First-principles data

With DFT-r2SCAN, we obtain for YCoGa (Pnma) a magnetization M of 0.00 μB/atom.
Calculations on Mo₁₇ReS₃₆ (P-6m2) with HSE06+D3 yield a magnetization M of 0.00 μB/atom.
With r2SCAN+rVV10, we obtain for Ag₂Ni₃Pt₂ (R-3m) an E_form of 0.04 eV atom⁻¹.
With optB86b-vdW, we obtain for InSSi (R-3m) an E_form of -0.34 eV atom⁻¹.
Calculations on CdGeIn₂N₄ (I-4) with DFT-r2SCAN yield a volume per atom of 14.3 A^3/atom.
With DFT-HSE06, we obtain for Al₂N₄SiZn (Pmn2₁) a calculated VBM–CBM gap of 5.19 eV.
Calculations on C₃Sc₄ (Cmmm) with r2SCAN+rVV10 (remark: the magnetic order is undecided) yield a magnetization M of 0.11 μB/atom.
With DFT-HSE06, we obtain for Lu17Al15O48 (P-1) a calculated VBM–CBM gap of 7.40 eV.
Calculations on B₂O₆Sr₃ (R-3c) with an estimate of Ce³⁺'s light (r2SCAN+U ΔSCF and a learned potential's force constants) yield an estimated Stokes shift for trivalent cerium of 0.34 eV and an estimated FWHM of each of the two Ce³⁺ emission bands at 300 K of 232 meV.
With DFT-r2SCAN, we obtain for LaCo5Si3 (Cmcm) a largest atomic magnetic moment of 1.54 μB, a magnetization of 0.00 T, an absolute value of the spin polarization at EF of 0.00 % and an energy of the lowest non-ferromagnetic order relative to the ferromagnetic state of -11 meV per magnetic atom.
Calculations on O₁₀ScTaTi₂Zn₂ (Pbcm) with r2SCANh yield a mass density of 5.30 g/cc and a ΔE vs. competing phases of 42 meV per atom.
Calculations on Hf₃Mg₄N₈Sc (R-3m) with DFT-r2SCAN yield a volume per atom of 11.1 A^3/atom.